{"compound": "Li₂Mn₃Te₄", "space_group": "Cm, no. 8", "method": "rev-vdW-DF2", "magnetic moment [μB/atom]": 1.56}
{"compound": "AlB2-type terbium diboride", "method": "DFT-PBEsol", "magnetic moment [μB/atom]": 2.09}
{"compound": "TiNbFe₄", "space_group": "P3̄m1, no. 164", "method": "DFT (r2SCAN)", "remark": "doubtful", "magnetic moment [μB/atom]": 1.13}
{"compound": "FePtNi", "space_group": "C2, no. 5", "method": "DFT (r2SCAN)", "magnetic moment [μB/atom]": 1.38}
{"compound": "Fe2P2O7", "system": "(010) film, about 12 Å thick, with Sn for the outermost Fe", "method": "hybrid DFT (HSE06)", "magnetic moment [μB/atom]": 0.48}
{"compound": "KAgReCl6", "space_group": "P312", "method": "DFT (r2SCAN)", "magnetic moment [μB/atom]": 0.33}
{"compound": "(100)-oriented Fe₃Ir surface", "space_group": "Pmmn, no. 59", "system": "4.0 Å film", "method": "PBEsol+SOC", "magnetic moment [μB/atom]": 1.84}
{"compound": "MnO2", "system": "(001) film, about 10 Å thick", "method": "DFT-PBEsol", "remark": "not the ground state", "magnetic moment [μB/atom]": 1.00}
{"compound": "(010)-oriented LiFeAl₂O₆ surface", "space_group": "C2/m, no. 12", "system": "12.6 Å film", "method": "hybrid DFT (HSE06)", "remark": "not the ground state", "magnetic moment [μB/atom]": 0.30}
{"compound": "ZrFeNi₂Pd₂", "space_group": "Imm2, no. 44", "method": "DFT (r2SCAN)", "magnetic moment [μB/atom]": 0.61}
{"compound": "Sc2Mn2CSi2", "space_group": "I4/mmm", "system": "(100) surface, 3.8 Å film", "method": "r2SCAN+rVV10", "magnetic moment [μB/atom]": 1.13}
{"compound": "(101̄1)-oriented Co₂Cu₂Al surface", "space_group": "R3̄m, no. 166", "system": "4.4 Å film", "method": "DFT (r2SCAN)", "magnetic moment [μB/atom]": 0.67}
{"compound": "(101)-oriented CsCuF₃ surface", "space_group": "P4/mbm, no. 127", "system": "8.4 Å film", "method": "r2SCAN+D3(BJ)", "magnetic moment [μB/atom]": 0.20}
{"compound": "(112̄0)-oriented TlNiGaF₆ surface", "space_group": "P312, no. 149", "system": "10.4 Å film", "method": "hybrid DFT (HSE06)", "magnetic moment [μB/atom]": 0.22}
{"compound": "(100)-oriented VCu₃O₆ surface", "space_group": "Cmc2₁, no. 36", "system": "7.9 Å film", "method": "DFT (r2SCAN)", "magnetic moment [μB/atom]": 0.20}
{"compound": "Co2Pd3Ni2", "space_group": "R3m", "system": "(11-20) surface, 6.5 Å film", "method": "SOGGA", "magnetic moment [μB/atom]": 0.90}
{"compound": "MoMnIrSi", "space_group": "F4̄3m, no. 216", "method": "DFT (r2SCAN)", "remark": "doubtful", "magnetic moment [μB/atom]": 0.52}
{"compound": "(101̄0)-oriented D019 trinickel aluminide surface", "system": "8.7 Å film", "method": "hybrid DFT (HSE06)", "magnetic moment [μB/atom]": 0.41}
{"compound": "Hf5Mn4Fe", "space_group": "P4/mmm", "system": "(110) surface, 8.8 Å film", "method": "DFT-PBEsol", "remark": "doubtful", "magnetic moment [μB/atom]": 0.65}
{"compound": "(110)-oriented Heusler GdAu₂In surface", "system": "7.3 Å film", "method": "hybrid DFT (HSE06)", "magnetic moment [μB/atom]": 1.84}
{"compound": "CoV", "space_group": "Pm3̄m, no. 221", "method": "WC", "magnetic moment [μB/atom]": 0.93}
{"compound": "rhombohedral europium oxyfluoride", "method": "BEEF-vdW", "magnetic moment [μB/atom]": 2.00}
{"compound": "FeCo₃", "space_group": "Pm3̄m, no. 221", "method": "hybrid DFT (HSE06)", "magnetic moment [μB/atom]": 2.18}
{"compound": "Fe₇Ni₂", "system": "slab cut parallel to the (0001) plane, about 7 Å thick ({111} on the underlying cubic axes), with Mn for the outermost Fe", "method": "HISS", "magnetic moment [μB/atom]": 2.87}